Computed values

Cl on the O site adjacent to Ta on the Zr site (ClO–TaZr) in monoclinic zirconia (space group P2_1/c) (charge 0, spin 1, on the O site with 3 Zr at a mean 2.09 Å, about C1 symmetry, nucleus: Ta with 6 O at 2.10 to 2.22 Å and 1 Cl at 2.36 Å, part of the defect and with the most spin) was studied in r2SCAN on HSE06 geometries (remark: transition-metal guests' couplings missed their lab check; the orbital term is left out, and may be large; the isotropic part lacks core polarization; in a test radical the isotropic part was over 25% off the all-electron value), where its ¹⁸¹Ta anisotropic hyperfine parameter b (A∥ = a + 2b) equals 15.8 MHz.